Simulation summary

- SrAlGa4 in P6/mmm: rMS-RPBEl (remark: doubtful) density of states within about 0.2 eV of the Fermi level 0.381 states/eV per atom